[MACE-MPA-0 (machine-learned potential)] RbAgCuBr4 (P4/nmm): transverse sound velocity vt of the polycrystalline aggregate = 1.588 km/s, Debye temperature from elastic constants = 159.1 K
[r2SCAN] Pb2ScTaO6 (Amm2): transverse sound velocity vt of the polycrystalline aggregate = 2.462 km/s, Debye temperature from elastic constants = 341.2 K
[PBEsol] GaB2N2P (P3m1): transverse sound velocity vt of the polycrystalline aggregate = 5.366 km/s, Debye temperature from elastic constants = 832.5 K
[EDIP (force field)] open-framework Si (Si24) (Cmcm): transverse sound velocity vt of the polycrystalline aggregate = 3.506 km/s, Debye temperature from elastic constants = 417.9 K; vs measured: Si (Fd-3m): transverse speed of sound 5.35 km/s (298 K, isotropic average from elastic moduli), Debye temperature 649 K (0 K, from elastic constants)
[LDA] LiAuS2 (Pnnm): transverse sound velocity vt of the polycrystalline aggregate = 1.535 km/s, Debye temperature from elastic constants = 196.7 K
[r2SCAN] ScAlSi2O7 (C2): transverse sound velocity vt of the polycrystalline aggregate = 4.854 km/s, Debye temperature from elastic constants = 739.3 K
[PBEsol] Ag (Fm-3m): transverse sound velocity vt of the polycrystalline aggregate = 1.808 km/s, Debye temperature from elastic constants = 237.5 K; vs measured: transverse speed of sound 1610 m/s, or 1.61 km/s (298 K), Debye temperature 212 K
[PET-OMat-S (machine-learned potential)] ScHfCo2 (P4/mmm), P4/mmm order with 67% unlike pairs: transverse sound velocity vt of the polycrystalline aggregate = 2.567 km/s, Debye temperature from elastic constants = 342.0 K
[rigid-ion Morse (force field)] ScAlO3 (R32), R3-ordered, unlike-pair fraction 29%: transverse sound velocity vt of the polycrystalline aggregate = 5.026 km/s, Debye temperature from elastic constants = 776.0 K; vs measured: ScAlO3 (perovskite, Pnma): transverse speed of sound 5.72 km/s (isotropic aggregate)
[PBE] GeSi3O8 (P2/m), fixed SnSi3O8 cell: transverse sound velocity vt of the polycrystalline aggregate = 5.749 km/s, Debye temperature from elastic constants = 902.7 K
[PBEsol] IrAl3 (Pmm2): transverse sound velocity vt of the polycrystalline aggregate = 2.479 km/s, Debye temperature from elastic constants = 341.9 K
[GFN1-xTB (tight binding)] wurtzite GaAs: transverse sound velocity vt of the polycrystalline aggregate = 2.451 km/s, Debye temperature from elastic constants = 281.3 K; vs measured: GaAs (F-43m): transverse speed of sound 3.35 km/s (300 K), Debye temperature 363 K (single crystal, 300 K, calorimetric)